TiF2(ads) on TiSi2(021) (C49 structure, Si termination, a < c < b) by rev-vdW-DF2 (remark: the surface itself rearranges) -> minimum bond length from adsorbed-species titanium to surface silicon 2.50 Å, shortest adsorbate-surface Ti-Ti bond length 3.10 Å, minimum bond length from adsorbed-species fluorine to surface titanium 2.01 Å, maximum Ti-F bond length within the adsorbate 1.93 Å